HSE06 on r2SCAN geometries run on amorphous In-Zn oxide (In:Zn = 1:1), 36 In atoms, defect-free, quenched sample 1 (remark: such values missed their lab check, which had only other elements; a learned potential made the glass) finished: mean absolute ¹¹⁵In quadrupolar coupling constant C_Q over all sites = 216 MHz, mean absolute value of C_Q (e²qQ/h) for ¹¹⁵In in the 16 InO5 polyhedra = 244 MHz, mean absolute value of C_Q (e²qQ/h) for ¹¹⁵In in the 18 InO6 polyhedra = 170 MHz
r2SCAN run on amorphous InGaZnO₄ with a low mass density of 5.53 g cm⁻³, 24 In atoms, melt-quench model no. 6, without defects (remark: such values missed their lab check, which had only other elements; a learned potential made the glass) finished: mean absolute ¹¹⁵In quadrupolar coupling constant C_Q over all sites = 197 MHz, mean absolute value of C_Q (e²qQ/h) for ¹¹⁵In in the 3 InO4 polyhedra = 167 MHz, mean absolute value of C_Q (e²qQ/h) for ¹¹⁵In in the 11 InO5 polyhedra = 209 MHz, mean absolute value of C_Q (e²qQ/h) for ¹¹⁵In in the 10 InO6 polyhedra = 194 MHz
r2SCAN run on amorphous phase of In-Ga-Zn-O with 4:1:1 cation stoichiometry, 48 In atoms, melt-quench model no. 4, without defects (remark: such values missed their lab check, which had only other elements; a learned potential made the glass) finished: mean absolute ¹¹⁵In quadrupolar coupling constant C_Q over all sites = 195 MHz, mean absolute value of C_Q (e²qQ/h) for ¹¹⁵In in the 18 InO5 polyhedra = 214 MHz, mean absolute value of C_Q (e²qQ/h) for ¹¹⁵In in the 28 InO6 polyhedra = 186 MHz
LAK on r2SCAN geometries run on amorphous phase of In-Ga-Zn-O with 1:3:2 cation stoichiometry, 12 In atoms, melt-quench model no. 2, without defects (remark: such values missed their lab check, which had only other elements; a learned potential made the glass) finished: mean absolute ¹¹⁵In quadrupolar coupling constant C_Q over all sites = 206 MHz, mean absolute value of C_Q (e²qQ/h) for ¹¹⁵In in the 6 InO5 polyhedra = 219 MHz, mean absolute value of C_Q (e²qQ/h) for ¹¹⁵In in the 6 InO6 polyhedra = 193 MHz